Within transition-state theory on RPBE//r2SCAN+rVV10, the reaction N-H* + InCl3 → N-InCl2* + HCl (first ligand exchange) on β-Si3N4(0001) surface with 6.0 NH2/nm² and 6.0 NH/nm² (simulation cell of area 1.50 nm²) (remark: r2SCAN+rVV10 missed its lab check on barriers; the products lie above the transition state) is found to have a log10 surface reaction rate constant (s⁻¹, from the adsorbed state, 100 °C) of -4.2, a log10 surface reaction rate constant (s⁻¹, from the adsorbed state, 200 °C) of -0.8, a log10 surface reaction rate constant (s⁻¹, from the adsorbed state, 300 °C) of 1.4 and a log10 surface reaction rate constant (s⁻¹, from the adsorbed state, 400 °C) of 3.0.